Compound, Symmetry, Case, Theory, Ionization potential [eV]
LiSrCaMg2AlN4, P2/m, (22-1)-oriented surface, r²SCAN, 3.13
CaCdBe(SO4)F4, Amm2, (010) surface, r²SCAN, 8.16
Cs2Cd6Te7, P4_2nm, (100)-oriented surface, r2SCAN+rVV10, 4.67
BaSi2O5, Pnma, (100) surface, r²SCAN, 5.02
Fe2O(NO3)4, C2, (20-1) surface, r2SCAN+U+rVV10, 8.11
K2Sn2O3, C2/m, (20-1)-oriented surface, r²SCAN, 3.58
LiAl5Sb4Te2, C2, (001)-oriented surface, r2SCAN+rVV10, 3.96
ZnSiSe2, Pnma, (100)-oriented surface, r2SCAN+rVV10, 5.68
MgPt3O6, Cmmm, (021) surface, r²SCAN, 5.97
Li3TaSe4, C2/c, (010)-oriented surface, r2SCAN+rVV10, 5.87
TaReO6, P2_1, (001)-oriented surface, r2SCAN+rVV10, 7.93
BaSrLuH7, C2/c, (100) surface, r²SCAN, 4.28
PdGe2Te2I2Br2, P-3m1, (0001)-oriented surface, r2SCAN+rVV10, 4.37
ZnGaGeN3, Cc, (010)-oriented surface, r2SCAN+rVV10, 5.91
As2TeSe2, C2/m, (201) surface, r2SCAN+rVV10, 5.29
CaHgO2, R-3m, (01-12)-oriented surface, r²SCAN, 5.44
Ca2BeZn3P4, P-3m1, (02-21)-oriented surface, r²SCAN, 4.05
Sc2CrZrGe4Se12, C2, (100) surface, r2SCAN+rVV10, 5.45
orthorhombic LaGaO3, Pnma, (112) surface, r²SCAN, 6.40
BaCaH4, P-1, (100)-oriented surface, r²SCAN, 4.80
BiGeSe2I, C2/m, (100)-oriented surface, r2SCAN+D4, 5.39
Hf2NiRuSb2, I-42d, "(110)-oriented surface, spin-unpolarized", r²SCAN, 4.10
Ba2GaTaO6, Fm-3m, (311) surface, r²SCAN, 5.05
Cs2CrO4, Cmc2_1, "(130)-oriented surface, spin-unpolarized", r²SCAN, 5.97